First-principles data

| Formula | Space group | Case | Method | Result |
|---|---|---|---|---|
| TaO(AsO4) | C2, no. 5 | - | r²SCANh | net magnetic moment μ 0.00 Bohr magnetons per atom |
| orthorhombic Bi4Ti3O12 | Aea2, no. 41 | (100)-oriented surface | DFT (r2SCAN) | surface formation energy 1.04 J m⁻² |
| Sc2Os3Al | P63/mmc, no. 194 | (0001)-oriented surface | DFT (r2SCAN) | surface formation energy 1.96 J m⁻² |
| TaZn3 | Pm-3m, no. 221 | spin-orbit: if heavy | the Boltzmann equation for a metal (r²SCAN, scaled by Ziman's formula, with PBEsol's spin-orbit correction) | phonon contribution to the electrical resistivity at 77 K (Ziman formula) 1.95 uOhm cm |
| Y2Bi2O7 | P21, no. 4 | - | DFT (r2SCAN) | static k value 23.1 |
| Mn4CuGa2 | I4/mmm, no. 139 | (103)-oriented surface | DFT (r2SCAN) | workfunction 4.08 eV |
| NaCaMgAlS4 | Pc | - | DD-r²SCANH | computed band gap E_g 5.62 eV |
| NdCuSb2 | P4/nmm, no. 129 | (111)-oriented surface | DFT (r2SCAN) | surface formation energy 0.80 J m⁻² |